Simulation summary

When Zn₂SnSiN₄ (I-4) is calculated with r²SCAN (remark: without LO-TO splitting), the maximum zone-center phonon frequency (no LO-TO splitting) is 798 cm^-1.